First-principles data

Formula & System & Theory & Remark & Thermochemical threshold at 0 K [eV] \\
\hline
gas-phase dissociative ionization e⁻ + SiMe2(CF3) → SiMe(CF3)⁺ + CH3 + 2 e⁻ & - & B2GP-PLYP-D3(BJ)//ωB97X-D3(BJ) & not checked against measurements & 11.51 \\
reaction Rh(CO)(PH$_{3}$)(g) + e⁻ → Rh(CO)⁺(g) + PH$_{3}$(g) + 2e⁻ & - & ωB97M-V//ωB97X-D3(BJ) & not checked against measurements & 9.01 \\
gas-phase DEA reaction IrCl3Br + e⁻ → IrCl3 + Br⁻ & - & B2GP-PLYP-D3(BJ)//ωB97X-D3(BJ) & not checked against measurements; a ground state's spin is unsure & -1.40 \\
the gas-phase ion-pair formation e⁻ + CrO2I2 → CrO2I⁻ + I⁺ + e⁻ & - & CCSD(T)//ωB97X-D3(BJ) & not checked against measurements; some of this molecule's thresholds have a large triples correction; includes a large, rough spin-orbit shift & 8.92 \\
the gas-phase dissociative electron attachment e⁻ + GaMe2I → GaMeI + CH3⁻ & - & r2SCAN-D4//ωB97X-D3(BJ) & not checked against measurements & 3.00 \\
gas-phase dissociative electron attachment e⁻ + Mo(cod)(CO)3 → Mo(cod)(CO)2⁻ + CO & cod: 1,5-cyclooctadiene & ωB97M-V//ωB97X-D3(BJ) & not checked against measurements & 0.77 \\
gas-phase dissociative electron attachment e⁻ + Sc(OMe)3 → Sc(OMe)2 + OCH3⁻ & - & B2GP-PLYP-D3(BJ)//ωB97X-D3(BJ) & not checked against measurements & 3.42 \\
gas-phase electron–PH$_{2}$Br collision process yielding the PH$_{2}$⁺ fragment ion, a neutral Br atom and 2 free electrons & - & B2GP-PLYP-D3(BJ)//ωB97X-D3(BJ) & not checked against measurements & 12.44 \\
the gas-phase dissociative ionization e⁻ + SiCl2(OtBu) → SiCl(OtBu) + Cl⁺ + 2 e⁻ & - & PBE0-D3(BJ)//ωB97X-D3(BJ) & not checked against measurements & 15.88 \\
gas-phase dissociative ionization e⁻ + GeH2(NHMe2) → GeH2⁺ (as loosely held pieces) + HNMe2 + 2 e⁻ & - & CCSD(T)//ωB97X-D3(BJ) & not checked against measurements & 10.11 \\
EI fragmentation CF + e⁻ → F⁺ + C + 2e⁻ in the gas phase & - & ωB97M-V//ωB97X-D3(BJ) & not checked against measurements & 23.17 \\
reaction Al(GeH3)Cl2(g) + e⁻ → AlCl2⁺(g) + GeH3(g) + 2e⁻ & - & r2SCAN-D4//ωB97X-D3(BJ) & not checked against measurements & 10.73 \\
dissociative ionization of gaseous Ba(OH) by electron impact yielding Ba⁺ + OH + 2 e⁻ & - & ωB97M-V//ωB97X-D3(BJ) & not checked against measurements & 9.64 \\
gas-phase dissociative electron attachment e⁻ + Si(GeH3)(OMe)3 → Si(GeH3)(OMe)2 + OCH3⁻ & - & PBE0-D3(BJ)//ωB97X-D3(BJ) & not checked against measurements & 3.37 \\
the gas-phase dissociative electron attachment e⁻ + ZnH(SMe) → ZnH⁻ + SMe & - & CCSD(T)//ωB97X-D3(BJ) & not checked against measurements & 2.61 \\
gas-phase electron–AuF$_{2}$ collision process yielding the AuF⁺ fragment ion, a neutral F atom and 2 free electrons & - & PBE0-D3(BJ)//ωB97X-D3(BJ) & not checked against measurements & 13.92 \\